{"formula": "vanadium molybdenum tantalum sulfide (VMo2TaS8)", "sg": "P3m1", "xc": "HSE06+D3(BJ)", "largest single-site spin moment (m_max) [Bohr magnetons]": 1.109}
{"formula": "K2UO4", "sg": "I4/mmm", "case": "Pu substituting for U, 1 in 5", "xc": "PBEsol", "remark": "doubtful", "largest single-site spin moment (m_max) [Bohr magnetons]": 1.771}
{"formula": "nickel silver fluoride (NiAgF2)", "sg": "R-3m", "case": "(11-20)-oriented surface, 5.8 Å film", "xc": "r²SCAN", "largest single-site spin moment (m_max) [Bohr magnetons]": 1.740}
{"formula": "cesium copper manganese chloride (Cs2CuMnCl6)", "sg": "I4/mmm", "xc": "EV93", "largest single-site spin moment (m_max) [Bohr magnetons]": 4.124}